compound & space group & theory & result & expt. \\
\hline
LiInNb3Cl9 & P-1 & DFT-r2SCAN & energy separation between the two highest valence bands 1.05 eV & - \\
Rb2ZnNp3O12 & C2/m, monoclinic & DFT-r2SCAN & Np–O nearest-neighbor distance 1.86 Å; Zn–O nearest-neighbor distance 2.03 Å; Rb–O nearest-neighbor distance 3.20 Å & - \\
BaGdAgSeS2 & Cmcm, orthorhombic & r²SCAN+rVV10 & formation energy -1.8 eV/atom & - \\
Ba3(BO3)P & P63/mmc, hexagonal & DFT-r2SCAN & electron band mass 1.00 mₑ & - \\
SrMn3O(PO4)3 & P21/m, monoclinic & r²SCAN+U & electron DOS effective mass 2.9 mₑ; effective density of states at the conduction band edge at 300 K 1.2e+20 cm⁻³; splitting between the lowest CB and the next like-spin CB 0.12 eV; m_h 5.5 mₑ; hole density-of-states effective mass 3.7 mₑ; hole effective density of states (Nv) at 300 K 1.8e+20 cm⁻³ & - \\
arsenopyrite-type rhodium diantimonide & - & DFT-r2SCAN & energy above hull (E_hull) 0.0 meV per atom; crystal binding energy relative to isolated atoms 4.01 eV/atom; density 8.65 g/cm^3; DFT+SOC formation energy -0.500 eV/atom & density = 8.89 g/cm³ (X-ray density) \\
MoNiIr2 & I4/mmm, tetragonal & DFT-r2SCAN & 400–700 nm absorption cross section per volume of a sphere in water in the small-particle limit 6.1 μm²/μm³; 700–1350 nm absorption cross section per volume of a sphere in water in the small-particle limit 3.5 μm²/μm³ & - \\
La2IrAgAu & P4/nmm & DFT-r2SCAN & intensity reflection coefficient at 450 nm 48 %; intensity reflection coefficient at 550 nm 47 %; intensity reflection coefficient at 633 nm 60 %; intensity reflection coefficient at 650 nm 60 % & - \\
Hf3AlO & Cmcm, orthorhombic & DFT-r2SCAN & ω_p 3.70 eV; rms band velocity at the Fermi level 4.18 ×10⁵ m/s; ρ·λ 16.2 ×10⁻¹⁶ Ω m²; minimum plasma frequency 2.32 eV; largest principal value of ω_p 4.91 eV; ρλ product along the best axis 9.74 ×10⁻¹⁶ Ω m² & - \\
Rb3Mn2Br5Cl2 & I4/mmm, tetragonal & r²SCAN+U+rVV10 & formation energy -1.7 eV/atom & - \\
PdPtB & Fdd2, orthorhombic & DFT-r2SCAN & 400–700 nm absorption cross section per volume of a sphere in water in the small-particle limit 17 μm²/μm³; 700–1350 nm absorption cross section per volume of a sphere in water in the small-particle limit 5.9 μm²/μm³ & - \\
NiSn4 & Ccce, orthorhombic & DFT-r2SCAN & DOS at the Fermi level 0.44 per eV per atom & - \\